| compound | symmetry | theory | result |
|---|---|---|---|
| Cu₂ZnO₃ | Pmmn | r2SCAN shifted to the HSE06 gap | refractive index at 589 nm (along a) 3.07; refractive index at 589 nm (along b) 2.35; refractive index at 589 nm (along c) 2.14 |
| C11H12ClNO3 | P-1 | r2SCAN+rVV10 shifted to the HSE06 gap | refractive index at 589 nm (at 46° from b) 1.60; refractive index at 589 nm (at 48° from b) 1.84; refractive index at 589 nm (at 34° from c) 1.96 |
| LaAsO₃ | P2₁/c | r2SCAN shifted to the HSE06 gap | refractive index at 589 nm (at 9° from a) 2.00; refractive index at 589 nm (along b) 2.05; refractive index at 589 nm (nearly perpendicular to the ab plane) 2.08 |
| La₂GeAt₂ | P3̄m1 | r2SCAN+rVV10 shifted to the HSE06 gap | refractive index at 589 nm (across c) 2.63; refractive index at 589 nm (along c) 2.98 |
| Ba2BiAlSe5 | Cmc21 | r2SCAN+rVV10 shifted to the HSE06 gap | refractive index at 589 nm (along a) 3.00; refractive index at 589 nm (along b) 2.89; refractive index at 589 nm (along c) 2.87 |
| CaTcF6 | P312 | r2SCAN shifted to the HSE06 gap | refractive index at 589 nm (across c) 1.54; refractive index at 589 nm (along c) 1.56 |
| RbK₂TcO₄ | I4̄2m | r2SCAN shifted to the HSE06 gap | refractive index at 589 nm (across c) 1.97; refractive index at 589 nm (along c) 1.82 |
| C₁₀H₁₆ClNO | P2₁ | r2SCAN+rVV10 shifted to the HSE06 gap | refractive index at 589 nm (along a) 1.60; refractive index at 589 nm (along b) 1.72; refractive index at 589 nm (perpendicular to the ab plane) 1.76 |
| C₂₁H₂₁ClO₃Sn | R3 | r2SCAN+rVV10 shifted to the HSE06 gap | refractive index at 589 nm (across c) 1.81; refractive index at 589 nm (along c) 1.83 |
| LuOCl | R-3m | r2SCAN+rVV10 shifted to the HSE06 gap | refractive index at 589 nm (across c) 1.93; refractive index at 589 nm (along c) 1.90 |
| GdCrSO₆ | P3̄1c | r2SCAN+U shifted to the HSE06 gap | refractive index at 589 nm (across c) 2.03; refractive index at 589 nm (along c) 1.95 |
| Rb₂TlZnCl₅ | I4/mcm | r2SCAN+rVV10 shifted to the HSE06 gap | refractive index at 589 nm (across c) 1.78; refractive index at 589 nm (along c) 1.81 |
| BaPtF | R-3m | r2SCAN shifted to the HSE06 gap | refractive index at 589 nm (across c) 5.09; refractive index at 589 nm (along c) 2.39 |
| BaSbO2At | Cmcm | r2SCAN shifted to the HSE06 gap+SOC | refractive index at 589 nm (along a) 2.29; refractive index at 589 nm (along b) 2.25; refractive index at 589 nm (along c) 2.32 |
| BaEr2NiO5 | Immm | r2SCAN+U shifted to the HSE06 gap | refractive index at 589 nm (along a) 2.05; refractive index at 589 nm (along b) 2.04; refractive index at 589 nm (along c) 2.07 |
| CsTlFe2Br8 | P-1 | r2SCAN+U+rVV10 shifted to the HSE06 gap | refractive index at 589 nm (at 42° from a) 1.96; refractive index at 589 nm (at 48° from b) 2.00; refractive index at 589 nm (at 31° from c) 2.04 |